Computed values

Formula	Space group	System	Method	Remark	Result	experiment
CaSnTi2O6	Amm2	-	LDA	without LO-TO splitting	highest zone-center phonon frequency 831 cm⁻¹	-
Mg2CdZnO4	P-4m2	+1% uniaxial strain along [001]	SevenNet-0 (machine-learned potential)	-	energy relative to the unstrained cell 0.200 meV/atom; uniaxial stress, positive in tension 0.484 GPa	-
ZrVSi	P4/nmm	-	PBEsol	-	resistivity times mean free path, ρλ (along c) 24.77 10⁻¹⁶ Ω m²	-
TiRu7	P-6m2	-	SevenNet-0 (machine-learned potential)	-	volume 14 Å³ per atom	-
CaLaPt₂As₂	P3̄m1	-	HSE06	-	volume 22 Å³ per atom	-
W6IrNi	Pm-3	-	SCAN	-	density of states within about 0.2 eV of the Fermi level 1.080 states/eV per atom	-
Mg4ZnO5	I4/mmm	-	DD-r2SCANH	-	calculated smallest direct gap 7.048 eV	-
Al2NP	R3m	-	PBEsol	-	volume 15 Å³ per atom	-
NbTi₂RuN₄	P3m1	-	r2SCAN	doubtful	resistivity at 300 K 163 μΩ cm	-
zirconium diphosphide	P6/mmm	in the ZrGa₂ lattice	LDA	-	density of states within about 0.2 eV of the Fermi level 0.515 states/eV per atom; mean Fermi velocity 7.570 10⁵ m/s	-
Cu₃Rh₂Pt	P3m1	-	PBEsol	without LO-TO splitting	highest zone-center phonon frequency 269 cm⁻¹	-
Mo2Co3Ag	P-6m2	-	r2SCAN	-	density of states within about 0.2 eV of the Fermi level 0.880 states/eV per atom; spin polarisation near the Fermi level -25.12 %; largest spin moment on one atom 1.683 μB	-
yttrium diselenide	C2/m	-	PBEsol	-	volume 26 Å³ per atom	-
Y₂ZrN₃	I4/mmm	-	HSE06	-	volume 13 Å³ per atom	-
HfZrV₂Si₂	I4mm	-	r2SCAN	-	density of states within about 0.2 eV of the Fermi level 0.496 states/eV per atom	-
Hf₂ZnN	P6₃/mmc	at a pressure of 4.5 GPa	r2SCAN	-	lowest optical phonon at the zone centre (negative if imaginary) 49.93 cm⁻¹	-
PbGe₅	P3m1	-	revTPSS	doubtful: it includes the strain energy of another functional's geometry	formation energy 0.2 eV per atom	-
zinc-blende CdS	F-43m	-1.5% uniaxial strain along [111]	r2SCAN	-	calculated smallest direct gap 1.492 eV	unstrained CdS (sphalerite, F-43m): band gap = 2.42 eV (298 K)
arsenic(III) selenide	C2/m	ε = +3% along [100], all other strain components zero	r2SCAN+D3(BJ)	-	calculated band gap 0.7 eV	unstrained As2Se3 (amorphous): optical gap = 1.76 eV (Tauc plot)
GaAl₃As₂PSb	Pm	+1% (001) biaxial strain	HSE06	-	longest distance from As to its first shell of neighbours 2.520 Å; strain normal to the (001) plane -0.480 %	-
CaMgS₂O₈	P3̄m1	-	MS-B86bl	-	calculated smallest direct gap 6.442 eV	-
Zn₄TaNbN₆	Cm	-	PET-OMat-S (machine-learned potential)	-	formation energy -0.5 eV per atom	-
Ca2CdO3	P-3m1	on the lattice of Sr2CdO3	DD-RSH-CAM	-	calculated smallest direct gap 4.108 eV	-
cassiterite (stannic oxide)	-	ε_[100] = -1.2%, uniaxial	DSH	-	calculated band gap 4.1 eV	unstrained SnO2 (tetragonal, P42/mnm): band gap = 3.6 eV